Relaxed structures from a DFT study of these cases:
- an O vacancy with added S near the interface of amorphous HfO2 on amorphous Al2O3
- an O vacancy near the interface of amorphous HfO2 on amorphous Al2O3

They can include metastable forms and reference structures, such as a clean host or a free molecule. Learned potentials proposed many of the starting structures, and made any amorphous part.

A periodic cell (Al52Hf40O157S, charge +3, net moment 1 μB), relaxed in r2SCAN:
250
Lattice="11 0 0 0 11 0 0 0 23.3476" pbc="T T T"
O 0.76 4.559 0.138
Hf 0.037 6.586 0.244
Hf 1.207 9.564 0.356
O 2.444 0.218 0.501
Hf 4.709 2.311 0.46
O 9.68 3.116 0.542
O 3.836 5.474 0.559
O 6.961 7.263 0.648
Hf 8.178 1.862 0.836
Hf 4.497 10.041 1.022
Hf 7.984 8.945 1.146
O 9.839 8.098 1.184
O 1.435 7.708 1.426
O 4.377 7.838 1.405
O 8.474 10.964 1.476
O 0.979 1.958 1.644
O 7.537 5.035 1.581
Hf 5.468 5.84 1.847
O 4.426 1.123 2.015
O 5.118 3.759 1.967
O 6.209 9.798 2.015
Hf 0.105 3.78 2.119
O 10.287 5.677 2.064
O 0.697 9.992 2.295
O 3.288 9.922 2.627
Hf 2.317 0.755 2.709
O 7.132 1.804 2.7
O 1.746 4.383 2.971
Hf 10.843 8.186 2.998
Hf 3.002 7.967 3.165
O 8.411 9.069 3.207
Hf 8.51 5.307 3.321
O 4.064 6.288 3.428
Hf 7.347 10.892 3.439
O 9.575 3.496 3.493
O 6.691 6.523 3.5
Hf 5.291 2.631 3.666
O 1.347 7.047 3.883
O 3.469 1.813 4.093
O 9.534 6.989 4.145
O 7.096 4.01 4.3
O 9.005 0.542 4.408
O 1.254 0.869 4.403
Hf 2.616 5.138 4.528
O 4.516 4.222 4.602
Hf 7.644 7.965 4.783
Hf 8.407 2.497 4.914
O 10.927 9.059 4.874
O 3.375 8.523 5.011
O 6.463 1.57 5.142
O 6.712 9.843 5.189
Hf 10.777 10.994 5.337
Hf 5.823 5.593 5.43
O 1.92 3.495 5.519
O 7.894 6.018 5.634
O 5.892 7.589 5.879
O 4.21 0.188 6.035
Hf 2.624 1.534 6
Hf 10.707 7.165 6.012
O 10.29 1.976 6.079
O 10.248 5.068 6.072
O 1.521 6.034 6.201
Hf 4.727 9.238 6.201
O 8.808 8.495 6.301
O 4.009 5.747 6.637
O 4.252 2.719 6.726
O 8.264 3.195 6.793
O 1.399 10.949 6.762
Hf 0.865 4.173 7.042
Hf 5.629 1.26 7.185
O 6.381 4.902 7.286
Hf 8.53 5.111 7.329
O 9.886 10.645 7.305
O 1.051 8.196 7.361
Hf 7.888 9.877 7.39
O 7.719 0.876 7.514
O 1.61 2.356 7.791
O 9.83 6.829 7.831
Hf 2.649 6.931 7.781
O 5.867 10.194 7.809
Hf 9.476 1.793 7.866
Hf 4.649 4.206 8.027
O 3.806 8.642 8.003
Hf 0.595 9.923 8.265
O 10.29 3.746 8.358
O 2.118 5.045 8.456
O 3.814 0.816 8.55
O 5.842 2.606 8.781
O 8.346 9.251 9.227
O 10.767 0.91 9.384
O 8.481 5.509 9.394
O 4.497 5.762 9.474
Hf 4.308 10.146 9.526
Hf 2.164 1.615 9.573
O 3.543 3.214 9.612
O 8.451 2.733 9.741
O 1.991 10.411 9.686
Hf 9.372 7.404 9.752
O 0.025 8.637 9.887
O 2.426 7.096 10.01
O 5.794 8.634 10.061
Hf 9.964 4.234 10.259
O 5.872 0.177 10.424
Hf 2.811 4.938 10.49
O 1.121 3.822 10.563
Hf 5.237 2.223 10.738
S 7.53 3.536 10.782
Hf 4.53 7.337 10.779
O 10.446 6.085 10.968
Hf 7.258 9.758 10.985
O 3.578 1.15 11.17
O 3.534 9.079 11.217
Hf 1.472 8.889 11.31
Hf 10.272 0.767 11.355
O 8.298 7.886 11.4
O 8.299 0.426 11.631
O 1.223 1.45 11.639
O 4.563 3.968 11.721
O 10.135 2.84 11.766
O 5.935 6.611 12.121
O 10.969 10.063 12.144
Al 0.857 3.188 12.221
O 3.37 6.098 12.22
O 6.351 2.025 12.61
Al 2.707 1.162 12.742
Al 10.656 6.206 12.714
Al 5.072 5.224 12.839
O 0.986 7.452 12.807
Al 7.408 7.349 12.873
O 6.902 9.181 12.932
O 0.629 4.779 13.096
Al 8.041 1.416 13.205
O 8.912 6.069 13.318
O 2.08 10.463 13.301
O 2.196 2.893 13.376
O 9.877 0.872 13.568
Al 2.474 6.782 13.636
O 4.188 0.679 13.697
O 6.48 4.536 13.869
Al 0.329 10.702 13.941
O 8.65 2.906 14.107
O 3.452 8.194 14.073
Al 5.595 1.58 14.151
Al 8.209 4.6 14.162
Al 3.567 10.044 14.323
O 7.037 0.538 14.483
O 4.486 5.745 14.495
Al 6.824 9.777 14.603
Al 1.514 4.094 14.701
O 6.771 7.306 14.684
Al 10.19 2.163 14.909
O 0.821 1.209 14.976
Al 4.887 7.555 15.011
O 1.968 5.859 15.081
O 5.18 9.482 15.21
O 10.739 9.659 15.219
Al 5.445 4.508 15.335
O 10.809 3.843 15.365
O 5.254 2.722 15.516
O 8.148 9.232 15.65
O 3.095 10.841 15.85
O 8.361 5.197 15.851
Al 8.137 7.401 15.933
O 2.397 3.221 16.012
Al 2.179 1.369 16.085
O 9.923 7.101 16.126
O 9.527 1.259 16.265
Al 9.25 10.45 16.399
Al 10.22 5.212 16.464
Al 0.009 8.478 16.517
O 4.286 7.282 16.649
Al 2.274 6.297 16.84
O 5.854 4.917 16.999
Al 4.273 10.342 17.129
O 1.6 7.967 17.161
Al 5.519 2.34 17.304
O 0.687 5.584 17.378
O 7.238 2.883 17.469
Al 7.636 4.719 17.452
O 7.329 7.157 17.505
O 5.36 0.66 17.576
Al 8.518 1.694 17.621
O 10.31 9.719 17.645
O 8.004 0.02 17.667
O 2.499 1.571 17.787
Al 2.53 3.407 17.817
Al 5.571 7.589 17.821
O 3.167 5.191 17.928
O 9.539 4.43 17.962
O 5.455 9.296 18.006
O 2.9 10.107 18.281
O 4.383 3.169 18.458
Al 4.861 4.976 18.535
Al 2.064 8.681 18.73
Al 6.741 10.342 18.671
O 1.131 3.588 18.942
Al 0.141 5.105 19.068
O 9.18 2.071 19.181
O 7.614 5.182 19.183
O 5.292 6.592 19.208
Al 2.632 0.553 19.323
Al 7.989 7.046 19.318
Al 10.647 10.407 19.259
O 9.715 6.949 19.511
O 7.553 8.913 19.49
O 0.802 0.68 19.559
Al 8.808 3.862 19.644
O 0.641 9.029 19.708
O 3.025 7.958 19.991
O 6.683 0.465 20.139
O 1.079 6.294 20.059
Al 0.92 2.36 20.201
O 2.682 2.049 20.337
O 5.316 4.448 20.31
O 9.411 10.763 20.433
Al 3.921 3.246 20.481
Al 10.965 7.615 20.506
Al 8.267 1.28 20.565
O 10.264 4.264 20.567
O 3.744 10.705 20.602
Al 2.664 6.366 20.849
O 7.814 3.04 20.872
Al 5.753 6.114 20.987
O 7.272 7.05 21.055
O 2.948 4.598 21.186
Al 7.221 8.8 21.218
Al 3.956 8.949 21.166
Al 5.278 0.341 21.305
O 5.03 2.275 21.492
O 5.629 9.422 21.566
Al 6.379 3.504 21.674
O 4.361 7.002 21.719
O 0.451 2.452 21.923
O 0.059 8.158 22.218
Al 9.524 10.628 22.186
O 8.504 1.048 22.344
Al 10.368 3.904 22.373
O 6.406 5.12 22.411
O 8.336 9.335 22.492
O 1.999 6.463 22.559
O 9.437 5.577 22.735
O 3.137 8.963 22.851
O 0.084 10.983 22.887
Al 2.529 4.614 22.97
O 5.238 0.409 23.091
Al 1.353 1.593 23.252
O 2.837 2.849 23.268
O 6.641 2.753 23.332
Al 7.769 5.808 23.305
Al 3.493 7.166 23.33

A periodic cell (Al52Hf40O157S, charge +3, net moment 1 μB), relaxed in r2SCAN:
250
Lattice="11 0 0 0 11 0 0 0 23.3476" pbc="T T T"
Al 3.318 7.17 0.043
O 0.767 4.523 0.152
Hf 0.077 6.564 0.224
Hf 1.199 9.496 0.353
Hf 4.705 2.32 0.455
O 9.687 3.115 0.534
O 2.439 0.168 0.561
O 3.772 5.463 0.555
O 7.118 7.269 0.665
Hf 8.19 1.869 0.834
Hf 4.532 10.005 0.966
Hf 8.102 8.949 1.099
O 1.743 7.603 1.224
O 10.088 8.244 1.151
O 4.433 7.827 1.35
O 8.585 10.994 1.488
O 7.537 4.996 1.589
O 0.977 1.929 1.673
Hf 5.428 5.834 1.795
O 6.323 9.817 1.803
O 4.45 1.165 2.026
O 5.106 3.778 1.963
Hf 0.097 3.767 2.117
O 10.275 5.716 2.06
O 0.934 9.812 2.39
Hf 2.334 0.684 2.726
O 7.127 1.803 2.698
O 3.501 9.938 2.693
O 1.733 4.381 2.941
Hf 2.997 8 3.092
Hf 10.8 8.155 3.103
O 8.45 9.03 3.171
Hf 8.473 5.284 3.333
Hf 7.362 10.875 3.335
O 4.05 6.308 3.41
O 9.562 3.496 3.514
O 6.651 6.497 3.48
Hf 5.251 2.618 3.651
O 1.341 7.029 3.717
O 3.435 1.785 4.102
O 9.471 6.965 4.194
O 7.08 4.008 4.325
O 1.2 0.81 4.394
O 8.924 0.516 4.49
Hf 2.555 5.181 4.499
O 4.457 4.21 4.578
Hf 7.506 7.984 4.732
O 6.376 9.777 4.78
O 10.839 9.043 4.938
Hf 8.382 2.489 4.962
O 3.214 8.457 5.035
O 6.402 1.603 5.183
Hf 10.722 0.006 5.4
Hf 5.747 5.604 5.379
O 1.835 3.518 5.472
O 7.797 6.067 5.688
O 5.779 7.587 5.853
Hf 2.533 1.572 5.983
O 4.098 0.218 6.122
O 10.293 2.021 6.104
O 1.332 6.059 6.087
Hf 10.453 7.168 6.115
Hf 4.644 9.268 6.058
O 10.066 5.091 6.154
O 8.61 8.617 6.257
O 3.863 5.736 6.579
O 4.166 2.717 6.727
O 1.355 10.949 6.791
O 8.176 3.148 6.854
Hf 0.703 4.139 6.965
Hf 5.595 1.284 7.137
O 6.256 4.952 7.265
Hf 8.348 5.078 7.414
O 0.849 8.16 7.38
O 9.847 10.642 7.387
O 7.662 0.839 7.565
Hf 2.519 6.998 7.627
Hf 7.865 9.85 7.599
O 5.833 10.148 7.719
O 1.609 2.397 7.794
O 9.493 6.884 7.902
O 3.708 8.672 7.907
Hf 9.427 1.751 7.966
Hf 4.544 4.233 7.993
Hf 0.581 9.942 8.324
O 10.173 3.774 8.366
O 1.861 5.155 8.369
O 5.85 2.733 8.681
O 3.965 0.928 8.755
O 10.999 0.8 9.373
O 8.374 9.295 9.403
O 4.38 5.718 9.489
Hf 4.275 10.05 9.456
Hf 2.041 1.634 9.63
O 3.44 3.343 9.649
O 8.315 5.337 9.551
O 2.076 10.37 9.655
O 8.954 2.149 9.914
O 2.379 7.15 9.918
Hf 9.364 7.337 9.871
O 10.994 8.599 9.932
O 5.774 8.581 10.043
Hf 9.7 4.039 10.278
Hf 2.469 5.093 10.3
Hf 5.07 2.116 10.44
O 5.833 0.144 10.469
O 0.996 3.696 10.5
Hf 4.503 7.272 10.784
O 10.443 5.959 10.948
Hf 7.21 9.741 11.092
O 3.438 1.208 11.18
O 3.54 9.032 11.21
Hf 10.139 0.942 11.296
Hf 1.435 8.982 11.347
O 8.27 7.837 11.477
S 6.981 3.322 11.597
O 1.116 1.474 11.713
O 8.282 0.293 11.869
O 10.079 2.949 12.025
O 4.779 3.647 11.96
O 5.905 6.542 12.14
O 10.952 10.152 12.097
Al 0.842 3.231 12.243
O 3.344 5.947 12.15
Al 10.659 6.179 12.686
Al 2.677 1.213 12.767
O 6.667 2.153 12.754
O 0.987 7.458 12.752
Al 5.079 5.138 12.855
Al 7.368 7.275 12.922
O 6.8 9.104 12.982
O 0.749 4.85 13.076
O 8.934 6.008 13.339
O 2.107 10.461 13.269
Al 8.196 1.312 13.436
O 2.219 2.929 13.375
O 4.249 0.706 13.622
Al 2.47 6.734 13.57
O 9.924 0.875 13.652
Al 0.345 10.717 13.894
O 6.516 4.56 14.005
O 3.476 8.158 14.006
Al 5.603 1.621 14.188
Al 8.253 4.561 14.239
O 8.664 2.857 14.33
Al 3.599 10.039 14.271
O 6.981 0.504 14.514
O 4.467 5.708 14.48
Al 6.806 9.724 14.642
Al 1.576 4.128 14.699
O 6.769 7.284 14.728
O 0.9 1.223 14.959
Al 10.284 2.177 14.98
Al 4.871 7.519 14.996
O 2.002 5.888 15.08
O 5.156 9.455 15.236
O 10.786 9.672 15.204
O 10.87 3.878 15.347
Al 5.428 4.52 15.394
O 5.246 2.723 15.552
O 8.179 9.222 15.642
O 3.161 10.877 15.793
O 8.416 5.238 15.893
O 2.45 3.242 16.009
Al 8.173 7.378 15.955
Al 2.245 1.387 16.073
O 9.972 7.112 16.128
O 9.632 1.238 16.326
Al 9.296 10.434 16.407
Al 10.276 5.238 16.47
Al 0.063 8.484 16.495
O 4.289 7.244 16.644
Al 2.343 6.305 16.838
O 5.892 4.923 17.034
O 1.64 7.964 17.147
Al 4.314 10.325 17.081
Al 5.559 2.324 17.332
O 0.758 5.563 17.365
O 7.278 2.875 17.451
Al 7.681 4.709 17.464
O 7.35 7.168 17.52
O 5.401 0.641 17.574
Al 8.56 1.685 17.629
O 10.347 9.695 17.642
O 8.032 0.013 17.656
O 2.576 1.577 17.77
Al 2.579 3.411 17.816
Al 5.586 7.574 17.817
O 3.222 5.179 17.937
O 9.606 4.435 17.974
O 5.483 9.281 17.974
O 2.928 10.102 18.223
O 4.441 3.163 18.493
Al 4.913 4.976 18.573
Al 2.102 8.68 18.713
Al 6.753 10.345 18.659
O 1.182 3.553 18.939
Al 0.205 5.063 19.043
O 9.184 2.094 19.193
O 7.655 5.177 19.182
O 5.32 6.601 19.225
Al 10.687 10.399 19.248
Al 2.683 0.533 19.292
Al 7.99 7.055 19.332
O 0.848 0.672 19.522
O 9.708 6.995 19.528
O 7.548 8.926 19.503
Al 8.854 3.881 19.664
O 0.69 9.033 19.704
O 1.12 6.301 19.974
O 3.073 7.945 19.954
O 6.706 0.471 20.134
Al 0.979 2.329 20.207
O 2.734 2.012 20.334
O 5.362 4.465 20.34
O 9.456 10.797 20.416
Al 3.968 3.222 20.458
Al 0.005 7.605 20.475
Al 8.281 1.299 20.571
O 10.322 4.274 20.567
O 3.795 10.67 20.552
Al 2.694 6.343 20.8
O 7.868 3.076 20.919
Al 5.738 6.136 21.04
O 2.975 4.562 21.138
O 7.268 7.048 21.066
Al 7.236 8.801 21.229
Al 3.982 8.915 21.168
Al 5.291 0.343 21.291
O 5.079 2.276 21.468
O 5.648 9.416 21.62
Al 6.403 3.523 21.689
O 4.323 6.998 21.749
O 0.469 2.421 21.92
O 0.105 8.129 22.188
Al 9.566 10.652 22.162
O 8.509 1.042 22.345
Al 10.395 3.883 22.364
O 6.393 5.137 22.471
O 1.95 6.371 22.452
O 8.406 9.336 22.455
O 9.467 5.566 22.731
O 3.11 8.977 22.808
Al 2.521 4.578 22.921
O 0.107 10.977 22.913
O 5.185 0.434 23.066
O 2.829 2.812 23.244
Al 1.351 1.551 23.279
O 6.644 2.751 23.338
Al 7.809 5.775 23.33

A periodic cell (Al52Hf40O157S, charge +2), relaxed in r2SCAN:
250
Lattice="11 0 0 0 11 0 0 0 23.3476" pbc="T T T"
Al 3.317 7.158 0.05
O 0.765 4.519 0.156
Hf 0.079 6.565 0.221
Hf 1.187 9.493 0.398
Hf 4.704 2.315 0.468
O 9.687 3.105 0.538
O 2.429 0.165 0.571
O 3.77 5.45 0.559
O 7.13 7.268 0.643
Hf 8.194 1.852 0.84
Hf 4.546 9.992 0.961
Hf 8.128 8.935 1.116
O 1.742 7.585 1.238
O 10.117 8.246 1.167
O 4.446 7.804 1.351
O 8.586 10.968 1.47
O 7.543 4.995 1.595
O 0.976 1.924 1.689
Hf 5.441 5.817 1.8
O 6.326 9.793 1.822
O 4.481 1.145 2.03
O 5.12 3.758 1.968
Hf 0.115 3.774 2.125
O 10.308 5.748 2.084
O 0.934 9.779 2.427
Hf 2.349 0.676 2.741
O 7.173 1.776 2.714
O 3.501 9.926 2.663
O 1.738 4.359 2.973
Hf 3.038 7.982 3.101
Hf 10.839 8.055 3.132
O 8.446 8.991 3.182
Hf 8.463 5.265 3.366
O 4.092 6.289 3.441
Hf 7.35 10.834 3.363
O 9.575 3.488 3.504
O 6.661 6.517 3.454
Hf 5.279 2.593 3.672
O 1.411 6.976 3.746
O 3.449 1.772 4.102
O 9.506 6.933 4.237
O 7.07 3.957 4.286
O 8.974 0.427 4.436
O 1.245 0.765 4.416
Hf 2.558 5.171 4.544
O 4.442 4.174 4.567
Hf 7.549 7.952 4.758
Hf 8.409 2.393 4.894
O 6.472 9.752 4.878
O 3.276 8.501 4.998
O 10.874 8.95 4.981
O 6.443 1.533 5.163
Hf 5.707 5.592 5.334
Hf 10.763 10.942 5.403
O 1.864 3.503 5.507
O 7.799 5.986 5.572
O 5.824 7.563 5.879
Hf 2.59 1.53 6.007
O 4.174 0.194 6.076
O 10.287 1.901 6.067
Hf 4.666 9.24 6.119
O 10.138 5.095 6.162
O 1.371 6.068 6.177
Hf 10.458 7.15 6.232
O 8.649 8.477 6.359
O 3.887 5.74 6.55
O 4.231 2.69 6.721
O 8.228 3.06 6.767
O 1.407 10.889 6.79
Hf 0.807 4.148 7.051
O 6.254 4.846 7.148
Hf 5.615 1.26 7.228
Hf 8.35 4.971 7.24
O 9.882 10.573 7.388
O 0.822 8.094 7.511
O 7.697 0.812 7.596
Hf 7.875 9.831 7.604
O 1.63 2.354 7.774
Hf 2.561 6.94 7.752
O 5.853 10.138 7.757
O 3.712 8.661 7.945
Hf 9.484 1.714 7.97
Hf 4.558 4.208 8.001
O 9.399 6.677 8.101
O 10.259 3.705 8.351
O 2.085 5.029 8.402
Hf 0.638 9.952 8.358
O 3.846 0.83 8.597
O 5.845 2.662 8.825
O 7.976 4.458 9.203
O 0.022 0.794 9.351
O 4.457 5.764 9.419
O 8.362 9.348 9.431
Hf 4.284 10.106 9.5
Hf 2.136 1.639 9.606
O 3.517 3.253 9.595
O 2.088 10.392 9.742
O 8.98 2.131 9.928
O 2.427 7.066 9.942
Hf 9.376 7.503 9.971
O 0.028 8.67 9.995
O 5.791 8.635 10.055
Hf 9.716 4.058 10.261
S 7.484 5.502 10.424
O 5.804 0.188 10.461
O 1.091 3.772 10.525
Hf 2.737 4.968 10.452
Hf 5.231 2.281 10.754
Hf 4.513 7.326 10.757
O 10.401 5.999 10.927
Hf 7.169 9.822 11.125
O 3.539 1.298 11.212
O 3.546 9.055 11.243
Hf 10.13 0.983 11.283
Hf 1.444 9.056 11.433
O 8.36 8.029 11.632
O 1.135 1.505 11.683
O 4.576 4.022 11.702
O 8.236 0.38 11.798
O 10.087 3.007 11.976
O 10.897 10.195 12.112
Al 0.851 3.273 12.224
O 3.346 6.126 12.201
O 5.882 6.732 12.219
O 6.361 2.125 12.575
Al 10.635 6.212 12.67
Al 2.648 1.239 12.756
Al 5.07 5.263 12.835
O 0.938 7.509 12.791
Al 7.358 7.43 12.997
O 6.733 9.224 13.033
O 0.728 4.886 13.079
O 2.045 10.469 13.239
Al 8.002 1.466 13.268
O 2.199 2.957 13.378
O 8.932 6.098 13.376
O 9.816 0.95 13.589
Al 2.428 6.802 13.602
O 4.141 0.721 13.698
O 6.475 4.606 13.885
Al 0.246 10.777 13.875
Al 5.544 1.664 14.099
O 3.414 8.221 14.085
O 8.573 2.94 14.21
Al 8.201 4.645 14.183
Al 3.516 10.071 14.304
O 6.95 0.612 14.516
O 4.464 5.778 14.499
Al 1.522 4.149 14.693
Al 6.755 9.861 14.682
O 6.74 7.331 14.767
O 0.814 1.256 14.923
Al 10.167 2.219 14.902
Al 4.84 7.57 15.027
O 1.973 5.905 15.088
O 10.719 9.717 15.194
O 10.797 3.905 15.317
Al 5.439 4.563 15.338
O 5.113 9.528 15.297
O 5.213 2.785 15.489
O 8.125 9.281 15.654
O 3.028 10.849 15.825
O 8.361 5.249 15.878
O 2.368 3.247 16.01
Al 8.131 7.443 15.977
Al 2.153 1.39 16.065
O 9.92 7.152 16.15
O 9.551 1.294 16.281
Al 9.267 10.486 16.382
Al 10.218 5.253 16.454
Al 0.022 8.525 16.487
O 4.264 7.302 16.677
Al 2.283 6.317 16.84
O 5.862 4.952 17.005
O 1.592 7.982 17.146
Al 4.291 10.328 17.052
Al 5.506 2.353 17.259
O 7.225 2.894 17.436
Al 7.642 4.714 17.45
O 0.7 5.576 17.359
O 5.334 0.679 17.499
O 7.323 7.203 17.543
Al 8.506 1.71 17.613
O 10.324 9.752 17.628
O 8.005 0.034 17.663
O 2.51 1.584 17.763
Al 2.535 3.418 17.806
Al 5.56 7.609 17.844
O 3.178 5.197 17.926
O 9.561 4.433 17.958
O 5.472 9.319 18.018
O 2.925 10.102 18.238
O 4.402 3.182 18.459
Al 4.876 4.991 18.541
Al 2.082 8.688 18.71
Al 6.773 10.329 18.688
O 1.15 3.571 18.944
Al 0.162 5.082 19.042
O 9.148 2.098 19.176
O 7.627 5.182 19.172
O 5.284 6.603 19.228
Al 10.67 10.417 19.246
Al 2.669 0.541 19.283
Al 7.983 7.048 19.333
O 0.836 0.676 19.543
O 9.706 6.955 19.524
O 7.571 8.925 19.528
Al 8.825 3.881 19.653
O 0.653 9.031 19.686
O 1.108 6.296 19.978
O 3.041 7.955 19.968
O 6.689 0.472 20.134
Al 0.974 2.341 20.209
O 2.729 2.023 20.315
O 5.352 4.459 20.323
Al 3.965 3.228 20.441
O 9.443 10.806 20.418
Al 10.993 7.602 20.473
Al 8.269 1.3 20.567
O 10.291 4.267 20.568
O 3.771 10.677 20.57
Al 2.682 6.342 20.803
O 7.849 3.073 20.913
Al 5.722 6.125 21.031
O 2.969 4.559 21.14
O 7.253 7.036 21.059
Al 7.228 8.785 21.249
Al 3.96 8.92 21.176
Al 5.275 0.345 21.291
O 5.063 2.277 21.468
O 5.636 9.409 21.616
Al 6.39 3.514 21.693
O 4.312 6.991 21.747
O 0.469 2.422 21.925
O 0.092 8.118 22.183
Al 9.558 10.651 22.166
O 8.503 1.042 22.341
Al 10.386 3.878 22.368
O 6.385 5.128 22.469
O 1.947 6.367 22.458
O 8.408 9.326 22.459
O 9.465 5.556 22.741
O 3.106 8.968 22.827
Al 2.519 4.569 22.924
O 0.098 10.967 22.926
O 5.188 0.429 23.065
Al 1.344 1.545 23.292
O 6.645 2.737 23.341
O 2.825 2.804 23.254
Al 7.806 5.763 23.333
